Computed values

According to r2SCAN, AgCu₂GeS₄ (space group I-42m) has an Im ε_inter at ħω = 3 eV of 2.6 and an Im ε_inter at ħω = 5 eV of 7.4.

At the r2SCAN level, Ca₂Zn₅Si (space group Cmcm) shows an Im ε_inter at ħω = 0.5 eV of 83, an Im ε_inter at ħω = 0.75 eV of 58, an Im ε_inter at ħω = 1 eV of 44, an Im ε_inter at ħω = 1.25 eV of 27, an Im ε_inter at ħω = 1.5 eV of 18 and an Im ε_inter at ħω = 2 eV of 16.

According to r²SCAN+rVV10, La₄AsNSe₂ (space group P2/m) has an Im ε_inter at ħω = 3 eV of 4.6 and an Im ε_inter at ħω = 5 eV of 7.1.

At the r2SCAN level, Y₃Mg₂Cu₇ (space group R-3m) shows an Im ε_inter at ħω = 0.5 eV of 120, an Im ε_inter at ħω = 0.75 eV of 53, an Im ε_inter at ħω = 1 eV of 36, an Im ε_inter at ħω = 1.25 eV of 25, an Im ε_inter at ħω = 1.5 eV of 18 and an Im ε_inter at ħω = 2 eV of 11.

According to r2SCAN, Sc₂NiZn₁₆ (space group R3m) has an Im ε_inter at ħω = 0.5 eV of 130, an Im ε_inter at ħω = 0.75 eV of 65, an Im ε_inter at ħω = 1 eV of 37, an Im ε_inter at ħω = 1.25 eV of 27, an Im ε_inter at ħω = 1.5 eV of 22 and an Im ε_inter at ħω = 2 eV of 21.

At the r2SCAN level, YIrSn₂ (space group Cmcm) shows an Im ε_inter at ħω = 0.5 eV of 23, an Im ε_inter at ħω = 0.75 eV of 26, an Im ε_inter at ħω = 1 eV of 23, an Im ε_inter at ħω = 1.25 eV of 20, an Im ε_inter at ħω = 1.5 eV of 26 and an Im ε_inter at ħω = 2 eV of 21.

At the r2SCAN level, ZrTiZn₂ (space group P4/mmm) shows an Im ε_inter at ħω = 3 eV of 14 and an Im ε_inter at ħω = 5 eV of 6.0.

At the r2SCAN level, La₂Pt₃GaAl₄ (space group P-4m2) shows an Im ε_inter at ħω = 3 eV of 8.4 and an Im ε_inter at ħω = 5 eV of 7.9.

According to r2SCAN, Ti₄PdSi (space group P4/mcc) has an Im ε_inter at ħω = 0.5 eV of 79, an Im ε_inter at ħω = 0.75 eV of 49, an Im ε_inter at ħω = 1 eV of 44, an Im ε_inter at ħω = 1.25 eV of 35, an Im ε_inter at ħω = 1.5 eV of 31 and an Im ε_inter at ħω = 2 eV of 19.

According to r2SCAN, CaMg₃Cu₈ (space group R3m) has an Im ε_inter at ħω = 0.5 eV of 156, an Im ε_inter at ħω = 0.75 eV of 55, an Im ε_inter at ħω = 1 eV of 25, an Im ε_inter at ħω = 1.25 eV of 16, an Im ε_inter at ħω = 1.5 eV of 13 and an Im ε_inter at ħω = 2 eV of 8.9.

According to r2SCAN, BaAu5 (space group R32) has an Im ε_inter at ħω = 0.5 eV of 12, an Im ε_inter at ħω = 0.75 eV of 38, an Im ε_inter at ħω = 1 eV of 41, an Im ε_inter at ħω = 1.25 eV of 43, an Im ε_inter at ħω = 1.5 eV of 23 and an Im ε_inter at ħω = 2 eV of 10.

According to r2SCAN, Y₂Rh₂Zn (space group C2/c) has an Im ε_inter at ħω = 3 eV of 16 and an Im ε_inter at ħω = 5 eV of 6.2.

At the r2SCAN level, Nb₂Ni₃Ga (space group P6₃/mmc) shows an Im ε_inter at ħω = 0.5 eV of 66, an Im ε_inter at ħω = 0.75 eV of 68, an Im ε_inter at ħω = 1 eV of 54, an Im ε_inter at ħω = 1.25 eV of 42, an Im ε_inter at ħω = 1.5 eV of 32 and an Im ε_inter at ħω = 2 eV of 29.

According to r2SCAN, Ni₇Sb₃ (space group C2/m) has an Im ε_inter at ħω = 3 eV of 10 and an Im ε_inter at ħω = 5 eV of 12.

According to r2SCAN, LaSc₂Pd₄Al (space group R-3m) has an Im ε_inter at ħω = 0.5 eV of 73, an Im ε_inter at ħω = 0.75 eV of 61, an Im ε_inter at ħω = 1 eV of 54, an Im ε_inter at ħω = 1.25 eV of 37, an Im ε_inter at ħω = 1.5 eV of 25 and an Im ε_inter at ħω = 2 eV of 9.3.

At the r2SCAN level, Ca₂AgGe₂ (space group C2/m) shows an Im ε_inter at ħω = 3 eV of 15 and an Im ε_inter at ħω = 5 eV of 5.8.

According to r2SCAN, SmOs₂B₂ (space group Fddd) has an Im ε_inter at ħω = 0.5 eV of 34, an Im ε_inter at ħω = 0.75 eV of 23, an Im ε_inter at ħω = 1 eV of 20, an Im ε_inter at ħω = 1.25 eV of 18, an Im ε_inter at ħω = 1.5 eV of 20 and an Im ε_inter at ħω = 2 eV of 24.

According to r²SCAN+rVV10, CaMnC (space group P4/nmm) has an Im ε_inter at ħω = 0.5 eV of 73, an Im ε_inter at ħω = 0.75 eV of 31, an Im ε_inter at ħω = 1 eV of 24, an Im ε_inter at ħω = 1.25 eV of 18, an Im ε_inter at ħω = 1.5 eV of 16 and an Im ε_inter at ħω = 2 eV of 9.5.

At the r2SCAN level, L12 hafnium trialuminide shows an Im ε_inter at ħω = 0.5 eV of 41, an Im ε_inter at ħω = 0.75 eV of 51, an Im ε_inter at ħω = 1 eV of 23, an Im ε_inter at ħω = 1.25 eV of 16, an Im ε_inter at ħω = 1.5 eV of 12 and an Im ε_inter at ħω = 2 eV of 11.

At the r2SCAN level, Ca₂LaZn₃ (space group Cmmm) shows an Im ε_inter at ħω = 3 eV of 6.2 and an Im ε_inter at ħω = 5 eV of 4.0.

At the r2SCAN level, Ag₂Ru₂O₇ (space group Fd-3m) shows an Im ε_inter at ħω = 3 eV of 5.8 and an Im ε_inter at ħω = 5 eV of 3.9.

At the r2SCAN level, Sm3Rh2 (space group R-3) shows an Im ε_inter at ħω = 3 eV of 17 and an Im ε_inter at ħω = 5 eV of 5.5.

According to r2SCAN, Ba2InGa2 (space group C2/c) has an Im ε_inter at ħω = 0.5 eV of 39, an Im ε_inter at ħω = 0.75 eV of 35, an Im ε_inter at ħω = 1 eV of 33, an Im ε_inter at ħω = 1.25 eV of 26, an Im ε_inter at ħω = 1.5 eV of 19 and an Im ε_inter at ħω = 2 eV of 17.

According to r2SCAN, ScTa4B6 (space group Cmmm) has an Im ε_inter at ħω = 0.5 eV of 45, an Im ε_inter at ħω = 0.75 eV of 35, an Im ε_inter at ħω = 1 eV of 32, an Im ε_inter at ħω = 1.25 eV of 30, an Im ε_inter at ħω = 1.5 eV of 25 and an Im ε_inter at ħω = 2 eV of 18.